Simulation summary

## FeIr2Pt(100) surface (I-4m2), 5.7 Å thick layer
DFT (r2SCAN) results
remark: doubtful: it includes the strain energy of another functional's geometry
surface energy: 2.66 J/m^2

## LaIrPdGa2(100) surface (P4/nmm), 4.3 Å thick layer
MS0 results
remark: doubtful
N(E) within ~0.2 eV of EF: 0.462 states/eV per atom

## Rh4CuZnGa2 (P4/mmm), neutral Rh on the Zn site (Rh_Zn), simulation box of 32 atoms
HSE12 results
N(E) within ~0.4 eV of EF: 0.330 states/eV per atom

## delafossite AgInO2 (R-3m), Ru incorporated on the Ag sublattice (Ru_Ag), 1 out of 7
DD-r2SCANH results
calculated widest gap in the density of states around EF: 0.724 eV
calculated ε(lowest unoccupied) − ε(highest occupied): 0.724 eV
cell spin magnetic moment: 3 μB
experiment: undoped AgInO2 (α, delafossite, R-3m): band gap = 1.92 eV

## Mg4Pd5Bi4 (R3m), In incorporated on the Mg sublattice (In_Mg) (13-fold site), 25% In-doped
hybrid DFT (HSE06) results
N(E) within ~0.4 eV of EF: 0.279 states/eV per atom

## CaSc4Ni5 (P4/mmm)
MACE-MPA-0 (machine-learned potential) results
V/N: 16.8 Å³/atom

## Ba2CuO3 (Immm), Y incorporated on the Ba sublattice (Y_Ba), 1 out of 10
hybrid DFT (HSE06) results
remark: doubtful: the average over energy may be far from the value at the Fermi level itself, and can even change the other way
N(E) within ~0.4 eV of EF: 0.060 states/eV per atom

## PtAu3 (Pmm2)
r2SCAN+rVV10 results
N(E) within ~0.4 eV of EF: 0.404 states/eV per atom

## SrMnTeO6(11-20) surface (P312), 5.1 Å thick layer
DFT (r2SCAN) results
valence band maximum below the vacuum level: 6.50 eV

## Pd6MnNiS8 (P2/m)
DFT (r2SCAN) results
Ni–neighbour distance averaged over the 4 closest atoms: 2.206 Å
Mn–neighbour distance averaged over the 4 closest atoms: 2.361 Å

## Pd3AuBi6Sb2 (R-3)
DFT (PBEsol) results
V/N: 25.1 Å³/atom

## TaPd (P4/nmm), Cd substituting for Ta, 1 in 16
MS-PBEl results
remark: doubtful: it includes the strain energy of another functional's geometry
ΔE_sub: 1.01 eV

## AuCu2NiSn2 (C2/m)
vdW-DF2 results
remark: doubtful: it includes the strain energy of another functional's geometry
ΔEf: 0.13 eV per atom

## MgHgS2 (Cm), (010) surface, 7.6 Å film
hybrid DFT (HSE06) results
calculated minimum direct band gap: 2.618 eV

## Ba2Ag4SnGe3 (P-4m2), neutral Ag vacancy (site 2 of 3), 40-atom cell
HSE12s results
N(E) within ~0.4 eV of EF: 0.460 states/eV per atom

## InAl3P2As2 (R3m), (11-20) surface, 8.0 Å film
DFT (PBEsol) results
calculated band gap: 1.19 eV

## BaCuSn (P4/nmm)
DFT (PBEsol) results
c33: 48.20 GPa
c44: 9.12 GPa
νH: 0.294
longitudinal wave velocity of the polycrystalline aggregate: 3.005 km s⁻¹
vt (polycrystal): 1.622 km s⁻¹
Debye temperature (elastic): 178.2 K

## ZnN6 (C2), Mo incorporated on the Zn sublattice (Mo_Zn), 12.5% Mo-doped
DFT (PBEsol) results
remark: doubtful
calculated widest gap in the density of states around EF: 0.877 eV

## BaMgY2O5(100) surface (Immm), 3.8 Å thick layer
DFT (PBEsol) results
calculated band gap: 2.60 eV

## AlSbSe4 (C2/m), neutral Se self-interstitial (Se_i), simulation box of 36 atoms
rVV10 results
maximum host-atom displacement Δr_max: 0.231 Å

## Ca3SiO (Imma), Ti incorporated on the Ca sublattice (Ti_Ca) (11-fold site), 1 out of 18
DFT (r2SCAN) results
cell spin magnetic moment: 2 μB
largest on-site spin moment: 1.253 μB

## Ti3GaO (Cmcm), (110) surface, 5.9 Å film
SG4 results
vacuum work function: 3.43 eV

## LaSc2Al2(100) surface (P4/mbm), 17.0 Å thick layer
r2SCAN+D3(BJ)-ATM+SOC results
vacuum work function: 3.95 eV

## wolframite-type ScTaO4 (P2/c), Hf substituting for Sc, 1 in 4
DFT (r2SCAN) results
remark: doubtful
ΔE_sub: 1.87 eV

## Ti3AgS6 (R-3)
DFT (PBEsol) results
N(E) within ~0.2 eV of EF: 0.377 states/eV per atom

## TaNb2Si4Ge2 (P1)
hybrid DFT (HSE06) results
calculated band gap: 0.00 eV

## Hf2RuGe2 (P4/mbm)
SevenNet-0 (machine-learned potential) results
bulk elastic modulus: 173 GPa

## InBi3Te4 (I4/mmm)
BEEF-vdW results
remark: doubtful
N(E) within ~0.4 eV of EF: 0.507 states/eV per atom

## LaZnNiGe2(100) surface (I-4m2), 6.2 Å thick layer
r2SCAN+rVV10 results
surface energy: 1.51 J/m^2

## ZrPtPd2 (P4/mmm)
r2SCAN+SOC results
remark: doubtful: the average over energy may be far from the value at the Fermi level itself, and can even change the other way
N(E) within ~0.4 eV of EF: 0.444 states/eV per atom

## YRh2GaSi (P4/nmm), Hf substituting for Y, 1 in 8
DFT (r2SCAN) results
N(E) within ~0.4 eV of EF: 0.429 states/eV per atom

## CsCuZnSe2 (Cmme), S substituting for Se, 6.25% S
hybrid DFT (HSE06) results
a: 6.311 Å
length of lattice vector b: 14.29 Å
length of lattice vector c: 6.273 Å
average nearest-neighbor distance at the 3-coordinate dopant site: 2.311 Å
per-atom volume change ΔV/V0: -0.615 %